Within GGA-PBEsol, WNbAl10 in P312 is found to have a crystallographic density Dx of 4.868 g/cm³, a mean nearest-neighbor separation of 2.754 angstrom, an a of 4.913 angstrom, a length of lattice vector c of 8.920 angstrom and a Nb-site bond length averaged over the 12 nearest neighbours of 2.811 angstrom.
Within GGA-PBE, Ti2ZnN2 in P4mm is found to have a crystallographic density Dx of 4.132 g/cm³, a mean nearest-neighbor separation of 1.994 angstrom, an a of 3.922 angstrom, a length of lattice vector c of 4.942 angstrom and a mean distance between the Zn site and its first-shell neighbors of 2.005 angstrom.
MgS (magnesium sulfide) in P6_3mc was studied in GGA-PBE, where its crystallographic density Dx equals 2.027 g/cm³, its mean nearest-neighbor separation equals 2.465 angstrom, its a equals 4.034 angstrom, its length of lattice vector c equals 19.65 angstrom and its Mg-site bond length averaged over the 4 nearest neighbours equals 2.466 angstrom. In experiments on MgS (Fm-3m), the density is 2.7 g/cm³.
Within GGA-PBEsol, Cs2NaYCl6 in Fm-3m is found to have a crystallographic density Dx of 3.246 g/cm³, a mean nearest-neighbor separation of 2.847 angstrom, an a of 10.65 angstrom and an Y-site bond length averaged over the 6 nearest neighbours of 2.603 angstrom. As measured, Cs2NaYCl6 (Fm-3m) has a = 10.732 Å (elpasolite (cubic K2NaAlF6 type), powder X-ray diffraction).
Within GGA-PBEsol, Cu8SeS4Te3 in Cmm2 is found to have a crystallographic density Dx of 6.551 g/cm³, a mean nearest-neighbor separation of 2.370 angstrom, an a of 6.138 angstrom, a b of 11.81 angstrom, a length of lattice vector c of 7.683 angstrom and a mean distance between the Cu site and its first-shell neighbors of 2.954 angstrom.
TbAs (terbium arsenide) in Fm-3m (biaxially strained by -2.25% in the (001) plane) was studied in GGA-PBEsol, where its crystallographic density Dx equals 8.486 g/cm³, its mean nearest-neighbor separation equals 2.815 angstrom, its d_min(Tb–first shell) equals 2.815 angstrom, its maximum first-shell Tb–neighbour separation r_max equals 2.888 angstrom and its strain perpendicular to the (001) plane equals 0.307 %.
Within GGA-PBE, Y2Tl5In in I4/mmm is found to have a crystallographic density Dx of 10.11 g/cm³, a mean nearest-neighbor separation of 3.364 angstrom, an a of 6.745 angstrom, a length of lattice vector c of 9.489 angstrom and a Tl-site bond length averaged over the 12 nearest neighbours of 3.367 angstrom.
zinc-blende ZnSe (+1.2% axial strain in the [110] direction) was studied in GGA-PBEsol, where its crystallographic density Dx equals 5.324 g/cm³, its mean nearest-neighbor separation equals 2.442 angstrom, its d_min(Se–first shell) equals 2.442 angstrom, its maximum first-shell Se–neighbour separation r_max equals 2.449 angstrom and its mean transverse normal strain equals -0.357 %. Experiment gives unstrained ZnSe (F-43m) a density of 5.27 g/cm³ (Irtran 4).
Sn3Si3N8 in C2 was studied in r²SCAN, where its crystallographic density Dx equals 5.418 g/cm³, its mean nearest-neighbor separation equals 1.798 angstrom, its a equals 9.709 angstrom, its b equals 7.032 angstrom, its length of lattice vector c equals 6.769 angstrom and its β (conventional cell) equals 132.9 degrees.
Within PBE+D3(BJ), NbW3S8 in Cmcm is found to have a crystallographic density Dx of 7.070 g/cm³, a mean nearest-neighbor separation of 2.412 angstrom, an a of 6.395 angstrom, a b of 11.08 angstrom and a length of lattice vector c of 11.95 angstrom.
Within PBE+D3(BJ), Mo3SnS6Se2 in P3m1 is found to have a crystallographic density Dx of 5.535 g/cm³, a mean nearest-neighbor separation of 2.469 angstrom, an a of 3.291 angstrom, a length of lattice vector c of 24.21 angstrom and a Sn-site bond length averaged over the 6 nearest neighbours of 2.521 angstrom.
La2C3 (lanthanum sesquicarbide) in I-43d (biaxially strained by +0.8% in the (001) plane) was studied in GGA-PBE, where its crystallographic density Dx equals 6.006 g/cm³, its mean nearest-neighbor separation equals 1.873 angstrom, its d_min(La–first shell) equals 2.692 angstrom, its maximum first-shell La–neighbour separation r_max equals 3.028 angstrom and its strain perpendicular to the (001) plane equals -0.496 %. Measurements on unstrained La2C3 (I-43d) find a density of 6.079 g/cm³ (X-ray density).
cubic perovskite cesium cadmium fluoride (biaxially strained by +1% in the (001) plane) was studied in GGA-PBEsol, where its crystallographic density Dx equals 5.595 g/cm³, its mean nearest-neighbor separation equals 2.417 angstrom, its d_min(Cs–first shell) equals 3.157 angstrom, its maximum first-shell Cs–neighbour separation r_max equals 3.183 angstrom and its strain perpendicular to the (001) plane equals -0.684 %. Experimentally, unstrained CsCdF3 (perovskite (cubic), Pm-3m) has a density of 5.639 g/cm³ (298 K, X-ray).
Pb5S2Se2Te in I-4m2 (at 1 GPa) was studied in GGA-PBEsol, where its crystallographic density Dx equals 7.580 g/cm³, its mean nearest-neighbor separation equals 2.857 angstrom, its d_min(Te–first shell) equals 3.065 angstrom, its maximum first-shell Te–neighbour separation r_max equals 3.065 angstrom and its volume change equals -21.28 %.
MgCdSn2As4 in I-4 was studied in GGA-PBEsol, where its crystallographic density Dx equals 5.035 g/cm³, its mean nearest-neighbor separation equals 2.617 angstrom, its a equals 6.098 angstrom, its length of lattice vector c equals 11.95 angstrom and its As-site bond length averaged over the 4 nearest neighbours equals 2.623 angstrom.
Within r2SCAN+rVV10, HfPtSe4 in C2/m is found to have a crystallographic density Dx of 7.999 g/cm³, a mean nearest-neighbor separation of 2.567 angstrom, an a of 13.52 angstrom, a b of 3.725 angstrom, a length of lattice vector c of 6.210 angstrom and a β (conventional cell) of 113.8 degrees.